Compound; Space group; Method; Remark; Magnetic moment per atom [μ_B/atom]
CrTaSe2Te2; P-6m2; DFT (LDA); not the ground state; 0.31
RbGdMo2O8 (rubidium gadolinium molybdenum oxide); C2/c; PBE+U; -; 0.58